First-principles data

With ωB97M-V//r2SCAN+rVV10, we obtain for Hf(OMe)4 adsorbed on Si(100)-(2×1), with one OH and one H on each dimer, and every OH on the same side of the row (molecularly adsorbed at 0.85 per nm²) (remark: not checked against measurements; counts from the monomer, though the vapour can be largely dimers) an adsorption energy, defined as E(adsorbate/surface) − E(surface) − E(free adsorbate) of -1.27 eV.

Calculations on gaseous IrO2F⁺ (doublet, cation of: fluorodioxoiridium) with ωB97X-D3(BJ) yield a minimum center–ligand bond length r(Ir–O) of 1.637 Å, a longest Ir(center)–O(ligand) distance of 1.663 Å, an Ir-F internuclear distance of 1.799 Å, a θ_min(F–Ir–O) of 115 degrees, a maximum F–Ir–O valence angle of 125 degrees and an angle O-Ir-O of 121 degrees.

With HSE06 on r2SCAN+rVV10 geometries, we obtain for wurtzite AlN alloyed with In at 4.17% of the cation sites (0 GPa, one Al46In2N48 quasirandom supercell, spatially uniform +P to −P switching through P6_3/mmc) (remark: not checked against measurements) a ferroelectric switching energy barrier of 247.4 meV per formula unit.

Calculations on decomposition of surface-bound SiC into carbon and Si adatoms on Ru(0001) with rev-vdW-DF2 yield a length of the breaking C-Si bond in the transition state of 2.39 Å, a rigid-slab imaginary frequency at the first-order saddle point, given as a positive number of 150 cm^-1, a q_Bader(ads) at the TS of -0.14 e and a zero-point energy correction to the forward activation energy of -0.01 eV.

Calculations on HfCl4 adsorbed on a full inhibitor layer of acetic acid (bound by AcOH + OH* → C2H3O2* + H2O; 5.4 per nm²), less one molecule per cell, on amorphous Al2O3 with 7.2 OH per nm² (1.11 nm² cell) with transition-state theory on ωB97M-V//r2SCAN+rVV10 (remark: not checked against measurements; one patch of a glass that a learned potential made; the reference layer relaxed to a lower form; the slab has a lower form; with estimated vibrations) yield an activation energy for molecular desorption from the Arrhenius equation at 250 °C of 1.92 eV, a decadic logarithm of the molecular desorption rate constant in s⁻¹ at 150 °C of -4.7, a decadic logarithm of the molecular desorption rate constant in s⁻¹ at 250 °C of -0.3 and a decadic logarithm of the molecular desorption rate constant in s⁻¹ at 350 °C of 2.6.

With transition-state theory on PBE0-D3(BJ) on r2SCAN+rVV10 geometries, we obtain for one Kr atom in fluorosilicate glass (SiOF) with 7% F (modelled as Si36F8O68) (remark: not checked against measurements; the glass is a bond-switching model; uncertain by an order of magnitude or more; a real film may be far more permeable) a log10 of the permeability coefficient in mol/(m·s·Pa) at infinite dilution and 200 °C, median over 5 simulation cells of -25.3, a log10 of the permeability coefficient in mol/(m·s·Pa) at infinite dilution and 400 °C, median over 5 simulation cells of -22.0 and a log10 of the permeability coefficient in mol/(m·s·Pa) at infinite dilution and 900 °C, median over 5 simulation cells of -18.6.

Calculations on interstitial W in wurtzite GaN in P63mc (net spin 1 μB at charge +5 and 0 μB at charge +4) with DD-r2SCAN (remark: an unsure charge correction; such values missed their lab check) yield a 0 K emission peak width (FWHM) for capture of a CBM electron by the +5 charge state of 0.43 eV.

With DFT-r2SCAN, we obtain for polar orthorhombic ZrO2 (space group 29) with a cation-site Ti fraction of 6.25% ((001) thin film, -1% epitaxial strain, one Zr30Ti2O64 SQS supercell, lowest unconstrained path found for ferroelectric switching of 32 f.u.) (remark: not checked against measurements; the path passes a structure below both polar states) a ferroelectric switching energy barrier of 32.2 meV per formula unit.

Calculations on wurtzite AlN co-doped with Zn (4.17% of cation sites) and V (2.08% of cation sites) (0 GPa, one Al45Zn2VN48 quasirandom supercell, spatially uniform +P to −P switching through P6_3/mmc) with DFT (LDA) (remark: not checked against measurements) yield a ferroelectric switching energy barrier of 181.1 meV per formula unit, an energy difference between the reversed and initial states at fixed dopant positions of 1.3 meV per formula unit and a c-axis spontaneous polarization, half the polarization change on switching of 135.4 μC cm⁻².

Calculations on Si on Ta's site next to a vacancy of Ta in Ta in Im-3m (in the lowest form on its migration path) with RPBE (remark: a rival form or path lies close; the same calculation in PBEsol missed its lab check) yield a trace of the relaxation volume tensor of -14.1 Å^3.

Calculations on an O atom (neighbours Ga at 1.86 Å (which has 4 O), Zn at 1.91 Å (4 O), Zn at 2.10 Å (5 O), Ga at 2.29 Å (5 O); 2.37 Å from the defect) at an O vacancy (charge +2; the missing O was bonded to 2 In, 1 Ga and 1 Zn; nearest metals Ga at 2.2 Å, Zn at 2.4 Å, In at 2.4 Å, In at 3.0 Å and Zn at 3.4 Å) in InGaZnO4 in the amorphous state (broadening width 1 eV, energies corrected to reproduce the experimental peak in ZnO) with r2SCAN with a full core hole (remark: such values missed their lab check; a learned potential made the glass) yield a rising-edge energy at 0.25 Mb in the O K-edge absorption spectrum of 531.94 eV, a normalized first moment of the O K-edge XAS spectrum over 528–548 eV of 538.81 eV, a photon energy of the 1st of 3 absorption maxima at the oxygen K edge of 534.9 eV, a hν at the 2nd of 3 O K-edge absorption maxima of 539.6 eV and a position of the 3rd of 3 oxygen K-edge X-ray absorption peaks of 541.7 eV.

Calculations on a shorted FeCAP made of (001)-oriented Pca21 Hf0.5Zr0.5O2 and (0001)-oriented, molybdenum-terminated MoN electrodes (monodomain ordered-alloy ferroelectric 8 cation layers thick, NiAs-type MoN constrained to its in-plane lattice, abrupt interfaces, polarization with respect to Fm-3m fluorite) with r2SCAN+rVV10 (remark: not checked against measurements) yield a mean out-of-plane polar shift between the cation and anion sublattices in the bulk of 0.29 Å.

With rev-vdW-DF2, we obtain for the band of the Si-N stretch of NH2 bonded to Si (mixed with the motion of the slab's own bonds; 3 modes per cell) at the reacting site before the step N-H* + Hf(NEtMe)4 → N-Hf(NEtMe)3* + HNEtMe on α-cristobalite SiO2(101) with 4.9 NH2 per nm² (1.6 nm² cell) (remark: such values missed their lab check in r2SCAN+rVV10; one of several forms of this termination) an intensity-weighted band centre (harmonic) of 864 cm^-1.

With dielectric-dependent range-separated hybrid r2SCAN, we obtain for interstitial Ti inside the layer in free-standing monolayer 1T-PtSe2 (remark: such values missed their lab check) an E(2+/+) - E_VBM of -0.20 eV, an E_CBM - E(2+/+) of 2.67 eV, a position of the +2/+1 defect transition level relative to E_vac of -6.64 eV, an E(+/0) - E_VBM of 0.75 eV, an E_CBM - E(+/0) of 1.72 eV and a position of the +1/0 defect transition level relative to E_vac of -5.69 eV.

Calculations on an F atom (bonded to 2 Mo of the surface; F-surface Mo 2.09 to 2.12 Å; one of 2 alike) of reacted NF3 (split into N (on Mo) and 3 × F (on Mo)) on Mo(110)-(2×1)-O (θ = 1/2, 3-fold hollow sites) (0.89 nm⁻² coverage) with RPBE ΔSCF on r2SCAN+rVV10 geometries (remark: its lab check passed, but had no case like this; other products may be lower) yield a F 1s BE (vs. E_F, one-point calibration to experiment) of 683.80 eV.

With DFT-r2SCAN, we obtain for a substitutional Ru impurity (Ru_Hf) in Hf in P63/mmc a μ(Ru) of 0.0 μB, a trace of the relaxation volume tensor of -8.0 Å^3 and a minimum Ru-Hf distance of 2.62 Å.